Calculated properties

formula & system & functional & remark & result \\
\hline
thermal ALD of TiSi2 on Si-terminated C49-TiSi2(021) (axes a < c < b) from TiF4, then SiHCl3, then H2 & doses: 10 Pa for 2 s then 100 Pa for 10 s then 100 Pa for 10 s, with 5 s purges & a mean-field microkinetic model on optB88-vdW//rev-vdW-DF2 (worse than guessing on published processes) & this model missed its lab check; some by-products' volatility is assumed; etching; that may be false, as this functional puts deposition too far uphill; the amount may depend on the film's assumed reach & net Si atom uptake per ALD cycle at 400 °C -2.0 atoms/nm²; net Ti atom uptake per ALD cycle at 400 °C -0.98 atoms/nm² \\
thermal ALD of Ti5Si3 on Si/Ti-terminated Ti5Si3(0001) from TiF4, then SiH3CH3 & doses: 10 Pa for 2 s then 100 Pa for 10 s, with 5 s purges & a mean-field microkinetic model on r²SCAN+rVV10//rev-vdW-DF2 (worse than guessing on published processes) & this model missed its lab check; saturation is unsure, as dense layers rebuild the surface; no growth of Ti5Si3; that may be false, as this functional puts deposition too far uphill & net Si atom uptake per ALD cycle at 200 °C 0.00 atoms/nm²; net Ti atom uptake per ALD cycle at 200 °C 0.00 atoms/nm² \\